[r2SCAN+rVV10] Sr2Ni (space group Pnma, orthorhombic): calculated band gap = 0.00 eV
[DFT-r2SCAN] ThOS (space group P4/nmm, tetragonal): absolute value of the nuclear quadrupole coupling constant of oxygen = 0.385 MHz, highest O NQR frequency = 0.115 MHz, zz component of the S electric-field-gradient tensor in its principal axis system = -2.19 ×10²¹ V/m², sulfur electric field gradient (EFG) asymmetry parameter = 0.00, absolute value of the nuclear quadrupole coupling constant of sulfur = 3.67 MHz, highest S NQR frequency = 1.84 MHz